DFT results

hexagonal yttrium (No. 194), mode I cleavage on (11-20), cut between atomic planes 1.84 Å apart; r2SCAN (remark: not checked against measurements; a lower, probably false magnetic state was set aside); relaxed W_sep (1×1 cell, total for the two surfaces): 2.18 J m⁻²; unrelaxed cleavage energy (total for both faces): 2.24 J m⁻²; ideal cleavage strength (rigid separation): 9.26 GPa; critical opening δ_c at peak cohesive stress: 0.9 Å; unrelaxed cleavage energy per broken bond: 0.42 eV
cubic iron monoaluminide (No. 221), mode I cleavage on (100), cut between atomic planes 1.42 Å apart, with Fe outermost on one side and Al on the other, reconstructed in a cell of 5.68 × 5.68 Å; r2SCAN (remark: not checked against measurements; a lower, probably false magnetic state was set aside); relaxed W_sep (two-surface total, lowest-energy r2SCAN geometry found): 5.60 J m⁻²
HfC (Fm-3m), cleavage on the (111) plane, with a stepped cut in a cell of 6.56 × 6.56 Å at 60°; r²SCAN+rVV10 on r²SCAN geometries (remark: not checked against measurements; r2SCAN probably overstates the clean faces' magnetism; may depend on the slab's thickness); relaxed W_sep (two-surface total, lowest-energy r2SCAN geometry found): 7.30 J m⁻²
cubic CuZn (No. 221), mode I cleavage on (111), with a stepped cut in a cell of 4.13 × 7.15 Å; r2SCAN (remark: not checked against measurements; may depend on the slab's thickness); relaxed W_sep (two-surface total, lowest-energy r2SCAN geometry found): 3.08 J m⁻²
SrTiO3 (Pm-3m), cleavage on the (111) plane, cubic perovskite structure, a cut that shares one atomic plane's atoms between the two sides, with O outermost on one side and Sr and O on the other; r²SCAN+rVV10 on r²SCAN geometries (remark: not checked against measurements; in r2SCAN the structure is unstable, or nearly so, even before it's strained; may depend on the slab's thickness); relaxed W_sep (1×1 cell, total for the two surfaces): 3.81 J m⁻²
rhombohedral lithium tantalate (No. 161), mode I cleavage on (01-12), LiNbO3-type structure, cut between atomic planes 1.03 Å apart, with Li outermost on one side and O on the other; r²SCAN+rVV10 on r²SCAN geometries (remark: not checked against measurements; may depend on the slab's thickness); relaxed W_sep (1×1 cell, total for the two surfaces): 2.69 J m⁻²; unrelaxed cleavage energy (total for both faces): 4.03 J m⁻²
IrAl3 (P63/mmc), cleavage on the (11-20) plane, Na3As-type structure, cut between atomic planes 2.13 Å apart, with Ir and Al outermost on both sides; r2SCAN (remark: not checked against measurements); relaxed W_sep (1×1 cell, total for the two surfaces): 2.66 J m⁻²; unrelaxed cleavage energy (total for both faces): 3.15 J m⁻²; ideal cleavage strength (rigid separation): 25.3 GPa; critical opening δ_c at peak cohesive stress: 0.54 Å; unrelaxed cleavage energy per broken bond: 0.47 eV
cubic copper (No. 225), cleavage along a (111) plane doped with Bi at Cu sites, 2.01 Bi per nm² or 1 per 9 primitive cells of the plane, neutral cell, cut between atomic planes 2.06 Å apart; PBEsol on rescaled r²SCAN geometries (remark: not checked against measurements); relaxed work of separation W_sep (both surfaces combined): 2.41 J m⁻²